Simulation summary

We ran ωB97M-V//ωB97X-D3(BJ) on the homogeneous gas reaction in which SiH$_{3}$N(CH$_{3}$)$_{2}$ and SnCl$_{4}$ swap ligands to yield SiH$_{2}$ClN(CH$_{3}$)$_{2}$ and SnHCl$_{3}$ and found that its Eckart tunneling correction factor for the highest transition state at 100 °C is 1, its Eckart tunneling correction factor for the highest transition state at 200 °C is 1, its Eckart tunneling correction factor for the highest transition state at 300 °C is 1 and its Eckart tunneling correction factor for the highest transition state at 400 °C is 1. We ran ωB97M-V//ωB97X-D3(BJ) on the gas-phase formation of SiCl$_{2}$F$_{2}$ and HCl from SiCl$_{3}$F and HF by protonolysis and found that its Eckart tunneling correction factor for the highest transition state at 100 °C is 1.1, its Eckart tunneling correction factor for the highest transition state at 200 °C is 1, its Eckart tunneling correction factor for the highest transition state at 300 °C is 1 and its Eckart tunneling correction factor for the highest transition state at 400 °C is 1.